DFT results

crystal & symmetry & case & functional & remark & result \\
\hline
Cr$_{2}$Rh$_{5}$Ru$_{5}$ & Pmmm, No. 47 & - & DFT-PBEsol & - & volume 13 Å^3/atom \\
Br$_{2}$Cl$_{2}$I$_{2}$Rb$_{2}$Te & C2/m, No. 12 & uniaxial strain ε = -4.5% along [010] & PET-OMAD-S+D3(BJ) (machine-learned potential) & - & volume 33 Å^3/atom \\
Cs$_{4}$N$_{8}$TaV$_{3}$ & P$\bar{4}$m2, No. 115 & lattice fixed to that of Cs$_{4}$TaNb$_{3}$N$_{8}$ & DFT (r2SCAN) & - & nearest-neighbor distance averaged over all atoms 2.305 Å; mean bond length between the V site and its 4 nearest neighbours 1.877 Å \\
AgAl$_{6}$RhW$_{4}$ & P$\bar{3}$m1, No. 164 & - & DFT (r2SCAN) & - & average DOS within approximately ±0.4 eV of the Fermi level 0.338 states/eV per atom \\
Gd$_{2}$O$_{2}$Te & I4/mmm, No. 139 & - & PBEsol+U & - & largest on-site spin moment 6.854 Bohr magnetons \\
Au$_{3}$Mn$_{2}$Zn & Cmmm, No. 65 & - & DFT-PBEsol & - & mass per unit volume 13.72 g/cm3; nearest-neighbor distance averaged over all atoms 2.694 Å; a-axis length 4.609 Å; cell parameter along the b axis 13.85 Å; cell parameter along the c axis 2.905 Å; mean bond length between the Zn site and its 12 nearest neighbours 2.836 Å \\
AgAuS & C2/c & - & r2SCAN+D3(BJ) & - & volume 22 Å^3/atom \\
NiO & I4/mmm, No. 139 & up-up-down magnetic order & MS-PBEl & doubtful & total energy relative to the ferromagnetically initialised calculation -135.6 meV per Ni atom \\